According to PET-MAD-S 1.6 (machine-learned potential), 1T-rhodium ditelluride (No. 164) (biaxially strained by +2.4% in the (0001) plane) has an energy relative to the unstrained cell of 4.564 meV/atom and a mean in-plane stress, positive in tension of 1.185 GPa.
At the EAM (force field) level, orthorhombic AuPb$_{4}$ (No. 68) (+4.5% shear, axes [100] and [001]) shows an energy relative to the unstrained cell of 1.737 meV/atom and a shear stress of 0.419 GPa.
At the PET-OMat-S (machine-learned potential) level, trigonal Pb$_{5}$Ge$_{11}$ (No. 156) ((0001)-plane biaxial strain: +3%, cell clamped out of plane) shows an energy relative to the unstrained cell of 16.12 meV/atom and a mean in-plane stress, positive in tension of 2.720 GPa.
According to DFT-PBE, cubic HfNiGe (No. 216) ((001)-plane biaxial strain: +2%, cell clamped out of plane) has an energy relative to the unstrained cell of 13.20 meV/atom and a mean in-plane stress, positive in tension of 6.144 GPa.
According to PET-MAD-S 1.6 (machine-learned potential), hexagonal tungsten mononitride (No. 187) (biaxially strained by -1% in the (0001) plane) has an energy relative to the unstrained cell of 3.766 meV/atom and a mean in-plane stress, positive in tension of -6.176 GPa.
At the SevenNet-l3i5 (machine-learned potential) level, Zr3Al3C5 (P63/mmc) (+2% uniaxial strain along [0001]) shows an energy relative to the unstrained cell of 4.003 meV/atom and a uniaxial stress, positive in tension of 5.155 GPa.
At the SevenNet-l3i5 (machine-learned potential) level, trigonal Sn$_{3}$GeSi$_{2}$ (No. 156) (biaxially strained by -0.5% in the (10-10) plane) shows an energy relative to the unstrained cell of 0.397 meV/atom and a mean in-plane stress, positive in tension of -0.447 GPa.
At the PET-OMat-S (machine-learned potential) level, orthorhombic HfTa$_{3}$NbC$_{5}$ (No. 44) (biaxially strained by -0.75% in the (001) plane) shows an energy relative to the unstrained cell of 2.357 meV/atom and a mean in-plane stress, positive in tension of -4.415 GPa.
According to MACE-MPA-0+D3(BJ) (machine-learned potential), marcasite ruthenium diphosphide (uniaxial [100] strain of +3%, laterally clamped) has an energy relative to the unstrained cell of 14.14 meV/atom and a uniaxial stress, positive in tension of 10.29 GPa.
According to SCAN, hcp Al (P63/mmc) (-2.4% biaxial strain in the (0001) plane) (remark: doubtful) has an energy relative to the unstrained cell of 7.859 meV/atom.
At the MACE-MPA-0 (machine-learned potential) level, a sheet of WReSSe$_{3}$ (in-plane ε$_{xx}$ = ε$_{yy}$ = +1.5%) shows an energy relative to the unstrained cell of 7.503 meV/atom and a mean in-plane stress, positive in tension of 2.444 N/m.
At the CHGNet 0.3.0 (machine-learned potential) level, orthorhombic Pt$_{3}$Pd (No. 65) (uniaxial strain ∥ [100]: +0.5%) shows an energy relative to the unstrained cell of 0.103 meV/atom and a uniaxial stress, positive in tension of 0.392 GPa.
At the SevenNet-l3i5 (machine-learned potential) level, CsCl-type ruthenium aluminide (uniaxial strain ∥ [001]: -2.4%) shows an energy relative to the unstrained cell of 6.159 meV/atom and a uniaxial stress, positive in tension of -6.105 GPa.
According to DFT-PBEsol, In2GaAlO6 (R3) (-2.25% uniaxial strain along [1-100]) has an energy relative to the unstrained cell of 4.642 meV/atom and a uniaxial stress, positive in tension of -6.050 GPa.
According to PET-OMat-S (machine-learned potential), orthorhombic ordered Hf$_{0.5}$Zr$_{0.5}$O$_{2}$ (No. 59) (biaxially strained by -1.6% in the (001) plane) has an energy relative to the unstrained cell of 10.26 meV/atom and a mean in-plane stress, positive in tension of -9.182 GPa.
According to GFN1-xTB (tight binding), zinc-blende Sn$_{0.5}$Ge$_{0.5}$ (biaxially strained by -3% in the (001) plane) has an energy relative to the unstrained cell of 11.42 meV/atom and a mean in-plane stress, positive in tension of -2.214 GPa.
According to Stillinger-Weber (force field), orthorhombic CdHgZnTe$_{3}$ (No. 44) ((001)-plane biaxial strain: +3%, cell clamped out of plane) has an energy relative to the unstrained cell of 17.80 meV/atom and a mean in-plane stress, positive in tension of 2.827 GPa.
According to SCAN, GaBP2 (P3m1) (+1% uniaxial strain along [0001]) has an energy relative to the unstrained cell of 1.437 meV/atom and a uniaxial stress, positive in tension of 3.035 GPa.
According to PET-OMAD-S (machine-learned potential), Mo7RuN8 (P-3m1) (-0.5% biaxial strain in the (0001) plane) has an energy relative to the unstrained cell of 0.886 meV/atom and a mean in-plane stress, positive in tension of -2.913 GPa.
According to PBE+D4, InAlAsSb (Pmm2) (+1% biaxial strain in the (001) plane) has an energy relative to the unstrained cell of 1.311 meV/atom and a mean in-plane stress, positive in tension of 0.733 GPa.
At the MACE-MPA-0 (machine-learned potential) level, tetragonal MnFePtNi (No. 99) (biaxially strained by +1.5% in the (100) plane) shows an energy relative to the unstrained cell of 6.244 meV/atom and a mean in-plane stress, positive in tension of 4.926 GPa.
According to rigid-ion Morse (force field), orthorhombic Ba$_{3}$ZrTi$_{2}$O$_{9}$ (No. 35) (biaxially strained by +0.8% in the (100) plane) (remark: doubtful) has an energy relative to the unstrained cell of 1.812 meV/atom and a mean in-plane stress, positive in tension of 2.677 GPa.
According to PBE+rVV10L, rhombohedral HfGe$_{4}$SiN$_{8}$ (No. 160) (biaxially strained by +1.6% in the (10-10) plane) has an energy relative to the unstrained cell of 6.818 meV/atom and a mean in-plane stress, positive in tension of 6.464 GPa.
According to DFT (LDA), β-lead dioxide (No. 136) (uniaxial strain ∥ [110]: +1.6%) has an energy relative to the unstrained cell of 2.040 meV/atom and a uniaxial stress, positive in tension of 3.311 GPa.
At the PBEsol+D3(BJ)-ATM level, orthorhombic LiZrNbAg (No. 25) (biaxially strained by +2% in the (100) plane) (remark: doubtful) shows an energy relative to the unstrained cell of 8.144 meV/atom.
According to GFN1-xTB (tight binding), rock-salt PbTe (Fm-3m) (-1.5% biaxial strain in the (110) plane, other dimensions held) has an energy relative to the unstrained cell of 10.11 meV/atom and a mean in-plane stress, positive in tension of -3.595 GPa.
At the GFN1-xTB (tight binding) level, hexagonal close-packed rhodium (uniaxial strain ∥ [11-20]: +1.6%) shows an energy relative to the unstrained cell of 1.763 meV/atom and a uniaxial stress, positive in tension of 2.303 GPa.
At the PET-OMat-S (machine-learned potential) level, tetragonal Ba$_{2}$YCu$_{3}$O$_{8}$ (No. 123) ((001)-plane biaxial strain: +2%, cell clamped out of plane) shows an energy relative to the unstrained cell of 10.33 meV/atom and a mean in-plane stress, positive in tension of 6.149 GPa.
According to DFT (r2SCAN), rock-salt silver bromide (No. 225) (biaxially strained by -0.5% in the (111) plane) has an energy relative to the unstrained cell of 0.159 meV/atom and a mean in-plane stress, positive in tension of -0.194 GPa.
At the GFN1-xTB (tight binding) level, rhombohedral In$_{2}$Ga$_{2}$P$_{3}$As (No. 160) (uniaxial strain ∥ [0001]: +3%) shows an energy relative to the unstrained cell of 6.974 meV/atom and a uniaxial stress, positive in tension of 3.086 GPa.
At the PET-OMat-S+D3(BJ) (machine-learned potential) level, Ga2SiTe (P3m1) (-1% biaxial strain in the (0001) plane) shows an energy relative to the unstrained cell of 2.134 meV/atom and a mean in-plane stress, positive in tension of -1.381 GPa.
At the GFN1-xTB (tight binding) level, monoclinic Ti$_{5}$HfCN$_{5}$ (No. 8) (uniaxial strain ∥ [100]: -0.5%) shows an energy relative to the unstrained cell of 0.177 meV/atom and a uniaxial stress, positive in tension of -1.509 GPa.